According to r²SCAN+rVV10, a free-standing (-111) film of 6 cation layers cut from monoclinic (P21/c) ZrO2 (bare, doped with 2 N for O and 1 O vacancy per 44 Å² cell, dopants in the second cation layer) (remark: not checked against measurements; includes a move of the O vacancy to the surface) has a shortest distance from N to N of 3.36 Å, a shortest distance from N to O vacancy of 3.00 Å and a mean change in the bond vectors far from the dopants of 0.05 Å.